amorphous Ga-Zn oxide (Ga:Zn = 2:1), Ga atom (bonded to 4 O; 3.79 Å from the defect) at an O vacancy with one H 2.2 Å away (charge -1; as H on metal; the missing O was bonded to 2 Ga and 1 Zn; the metals nearest to the vacant site are Ga at 1.2 Å, Zn at 1.9 Å, Ga at 2.4 Å, Ga at 2.7 Å and Zn at 3.1 Å); r2SCAN meta-GGA (remark: such values missed their lab check; a learned potential made the glass; metals trap two of the electrons); ⁷¹Ga C_Q 19.6 MHz; asymmetry parameter η of the electric field gradient tensor 0.49
amorphous indium-gallium oxide (1:5 In:Ga), Ga atom (bonded to 5 O; 3.72 Å from the defect) at an O vacancy holding two H (charge +2; as one H on metal and a hydroxyl; the missing O was bonded to 3 Ga; nearest metals Ga at 1.9 Å, Ga at 2.2 Å, Ga at 2.3 Å, In at 3.5 Å and Ga at 3.7 Å); LAK on r²SCAN geometries (remark: such values missed their lab check; a learned potential made the glass); ⁷¹Ga C_Q 13.4 MHz
a-InGaZnO (In:Ga:Zn = 1:1:2), Ga atom (bonded to 4 O; 3.24 Å from the defect) at an O vacancy holding one H (charge +1; as H on metal; the missing O was bonded to 1 Ga and 2 Zn; nearest metals Ga at 1.9 Å, Zn at 1.9 Å, Zn at 2.5 Å, Ga at 3.3 Å and Zn at 3.4 Å); LAK on r²SCAN geometries (remark: such values missed their lab check; a learned potential made the glass); ⁷¹Ga C_Q -4.7 MHz
amorphous gallium-zinc oxide (1:1 Ga:Zn), Ga atom (bonded to 4 O; 3.22 Å from the defect) at an O vacancy holding one H (charge -1; as H on metal; the missing O was bonded to 1 Ga and 3 Zn; nearest metals Zn at 1.7 Å, Zn at 1.9 Å, Ga at 2.2 Å, Zn at 2.6 Å and Ga at 3.2 Å); HSE06 on r²SCAN geometries (remark: such values missed their lab check; a learned potential made the glass; metals trap two of the electrons); ⁷¹Ga C_Q 16.0 MHz
amorphous Ga2O3 (a-Ga2O3), Ga atom (bonded to 5 O at 1.82 to 2.10 Å), defect-free, melt-quenched sample 8; LAK on r²SCAN geometries (remark: such values missed their lab check; a learned potential made the glass); ⁷¹Ga C_Q -15.4 MHz
amorphous gallium-zinc oxide (5:1 Ga:Zn), Ga atom (bonded to 5 O at 1.84 to 2.12 Å), defect-free, melt-quenched sample 5; LAK on r²SCAN geometries (remark: such values missed their lab check; a learned potential made the glass); ⁷¹Ga C_Q -23.8 MHz
amorphous indium-gallium oxide (1:2 In:Ga), Ga atom (bonded to 4 O at 1.79 to 1.90 Å), defect-free, melt-quenched sample 6; r²SCAN with semicore states (remark: such values missed their lab check; a learned potential made the glass; the sign means little, as η is near 1); ⁷¹Ga C_Q -30.2 MHz
amorphous indium-gallium oxide (1:1 In:Ga), Ga atom (bonded to 4 O; 3.02 Å from the defect) at an O vacancy (charge +2; the missing O was bonded to 1 In and 2 Ga; nearest metals Ga at 2.1 Å, In at 2.3 Å, Ga at 2.4 Å, Ga at 3.0 Å and In at 3.5 Å); r2SCAN meta-GGA (remark: such values missed their lab check; a learned potential made the glass); ⁷¹Ga C_Q 9.8 MHz; asymmetry parameter η of the electric field gradient tensor 0.86
a-InGaZnO (In:Ga:Zn = 3:2:1), Ga atom (bonded to 4 O; 2.73 Å from the defect) at interstitial H (charge +1; as a hydroxyl; nearest metals Ga at 2.4 Å, In at 2.6 Å, Ga at 2.7 Å, Ga at 3.1 Å and Ga at 3.2 Å); LAK on r²SCAN geometries (remark: such values missed their lab check; a learned potential made the glass; includes a lasting rearrangement of the glass); ⁷¹Ga C_Q -11.6 MHz
a-InGaZnO (In:Ga:Zn = 2:3:1), Ga atom (bonded to 4 O at 1.81 to 1.90 Å), defect-free, melt-quenched sample 8; LAK on r²SCAN geometries (remark: such values missed their lab check; a learned potential made the glass); ⁷¹Ga C_Q -20.2 MHz
amorphous In-Ga-Zn oxide (In:Ga:Zn = 1:4:1), Ga atom (with a share of the trapped electrons; neighbours O at 1.96, 1.96 and 1.96 Å; nearest metal In at 2.67 Å; 1.53 Å from the defect) at an O vacancy with one H 2.0 Å away (charge -1; as H on metal; the missing O was bonded to 1 In and 2 Ga; the metals nearest to the vacant site are Ga at 1.5 Å, In at 1.6 Å, Ga at 2.3 Å, Ga at 3.3 Å and Zn at 3.6 Å); HSE06 on r²SCAN geometries (remark: such values missed their lab check; a learned potential made the glass; metals trap two of the electrons, and in HSE06 such forms are almost never as stable as charge +1); ⁷¹Ga C_Q -17.5 MHz; asymmetry parameter η of the electric field gradient tensor 0.32
amorphous In-Ga-Zn oxide (In:Ga:Zn = 1:3:6), Ga atom (with a share of the trapped electrons; neighbours O at 1.89, 1.92 and 1.96 Å; nearest metal Zn at 2.56 Å; 1.62 Å from the defect) at an O vacancy (charge 0; the missing O was bonded to 1 Ga and 2 Zn; nearest metals Zn at 1.3 Å, Ga at 1.6 Å, Ga at 2.8 Å, Zn at 2.9 Å and Zn at 3.4 Å); HSE06 on r²SCAN geometries (remark: such values missed their lab check; a learned potential made the glass); ⁷¹Ga C_Q -26.0 MHz; asymmetry parameter η of the electric field gradient tensor 0.28
amorphous indium-gallium oxide (3:1 In:Ga), Ga atom (bonded to 4 O at 1.80 to 1.93 Å), defect-free, melt-quenched sample 5; r²SCAN with semicore states (remark: such values missed their lab check; a learned potential made the glass); ⁷¹Ga C_Q 26.1 MHz